Compound & Symmetry & Theory & Result \\
\hline
Bi3O4F & P2/c, monoclinic & r²SCAN & density 8.15 g/cm³; energy above competing phases 13 meV/atom; cohesive energy 3.90 eV/atom \\
Na3Mn2O5 & P-1 & r2SCAN+U & density 4.02 g/cm³; energy above competing phases 30 meV/atom \\
AlSi2As & I-42d & r2SCAN+rVV10 & density 2.97 g/cm³; cohesive energy 4.04 eV/atom \\
NaIr4CdSi4 & P4/mmm, tetragonal & r²SCAN & density 10.44 g/cm³; energy above competing phases 32 meV/atom; cohesive energy 5.50 eV/atom; states at Fermi level 0.32 per eV per atom \\
strontium carbodiimide (SrCN2) & I4/mcm, tetragonal & HSEsol & theoretical band gap 4.19 eV \\
Mn5RhPd2 & I4/mmm, tetragonal & r²SCAN & largest atomic moment 4.01 μB; magnetisation 1.35 T; size of the spin polarisation at Fermi level 2 %; lead of parallel spins over the best other order -67 meV per magnetic atom \\
Y2CI2 & R-3m, rhombohedral & r2SCAN+D4 & formation energy -1.20 eV per atom \\
CaAuN & P42/mmc, tetragonal & r²SCAN & volume 17.5 Å³ per atom \\
NiAuF6 & P-1, triclinic & r2SCAN+U & density 5.48 g/cm³; energy above competing phases 145 meV/atom \\
Rb2Mn3F12 & C2/m & GGA-PBE & density 3.15 g/cm³; energy above competing phases 92 meV/atom; cohesive energy 4.10 eV/atom \\
barium trisulfide (BaS3) & P-421m, tetragonal & r2SCAN+rVV10 & formation energy -1.32 eV per atom \\
BaCu2O2 & C222, orthorhombic & r²SCAN & net magnetic moment 0.00 μB per atom \\
Lu2TeO6 & P212121 & the Bethe-Salpeter equation (on r2SCAN's bands) & binding energy of the lowest singlet exciton by the Bethe-Salpeter equation 0.738 eV; height of the first bright exciton above the lowest singlet 541 meV; separation of the lowest singlet from the first that isn't dark 0.000 meV; total oscillator strength of the first bright exciton 0.36 per nm³; best-polarised oscillator strength of the first bright exciton 1.1 per nm³; height of the lowest singlet exciton above the lowest triplet 224.7 meV \\
cesium trichlorocuprate(II) (CsCuCl3) & P-1, triclinic & r2SCAN+rVV10 & density 2.64 g/cm³; cohesive energy 3.15 eV/atom \\
LiMnP & P4/nmm, tetragonal & r2SCAN+rVV10 & formation energy -0.75 eV per atom \\
Eu4P2O & I4/mmm, tetragonal & r2SCAN+rVV10 & largest atomic moment 6.79 μB; magnetisation 1.94 T; size of the spin polarisation at Fermi level 91 %; lead of parallel spins over the best other order 14 meV per magnetic atom \\